Computed values

| crystal | symmetry | method | remark | formation energy [eV/atom] | experiment |
|---|---|---|---|---|---|
| ZnMgSeTe | P3m1 | MACE-MPA-0 (machine-learned potential) | - | -0.86 | - |
| TiSiC2 | R3m | DFT-PBE | - | -0.12 | - |
| cubic CdKF3 | - | PET-MAD-S 1.6 (machine-learned potential) | - | -2.71 | - |
| moissanite-6H (SiC) | - | BLYP | doubtful: it includes the strain energy of another functional's geometry | -0.26 | formation enthalpy -65.2 kJ/mol (6H, 298 K) |